{"formula": "monoclinic Ca2LaSbO6", "sg": "Pc, no. 7", "xc": "r2SCAN shifted to the HSE06 gap", "refractive index at 589 nm nearly normal to the ab plane": 1.91, "refractive index at 589 nm for light polarized along b": 1.93, "refractive index at 589 nm for light polarized at 7° to a": 1.93}
{"formula": "tetragonal Mn2VAl", "sg": "P4/mmm, no. 123", "xc": "r²SCAN", "unscreened plasma frequency [eV]": 4.43, "vF,rms [×10⁵ m/s]": 5.31, "interconnect figure of merit ρλ [×10⁻¹⁶ Ω m²]": 14.0, "minimum plasma frequency [eV]": 4.25, "ωp,max [eV]": 4.52, "resistivity–mean free path product along the best axis [×10⁻¹⁶ Ω m²]": 13.3}